AlCu (space group C2/m, No. 12), nearest-neighbor F_i–V_Cu pair, V_Cu on Wyckoff 4i with nearest neighbor Al at 2.49 Å, β = 125° by DFT-PBEsol (remark: not checked against measurements; a lower pair with a displaced host atom isn't counted) => formation energy relative to that of F's most stable site (extreme Cu-rich limit, where a native defect costs no energy) 0.12 eV, formation energy relative to that of F's most stable site (extreme Al-rich limit, where a native defect costs no energy) 0.12 eV, formation energy relative to that of F's most stable site (chemical potentials midway between their two extremes) 0.12 eV